DFT-PBEsol predicts that monoclinic SiGe2N4 [No. 11] (sheared by +6.75% between the [001] and [010] axes) has an electron effective mass of 0.33 electron masses.

DFT (LDA) gives KAsCO [R3m] an electron effective mass of 0.68 electron masses.

mBJ predicts that monoclinic Al3PAs2 [No. 8] (remark: doubtful) has an electron effective mass of 0.35 electron masses.

DFT-PBEsol gives monoclinic In2GeSiO7 [No. 8] an electron effective mass of 0.29 electron masses.

PW91 predicts that orthorhombic TiGe2O6 [No. 21] (remark: doubtful) has an electron effective mass of 1.28 electron masses.

DFT-PBE gives 10H-zinc(II) sulfide [No. 186] (biaxial ε∥ = +0.8%, (0001) plane) an electron effective mass of 0.17 electron masses. As measured, unstrained ZnS (phase not stated) has an electron mass of 0.27 m_e.

r2SCAN+D3(BJ) predicts that P-gold monobromide (biaxial ε∥ = -2.4%, (001) plane) has an electron effective mass of 0.60 electron masses.

DFT (LDA) gives trigonal Ge2Sc2Se5 [No. 164] an electron effective mass of 0.22 electron masses.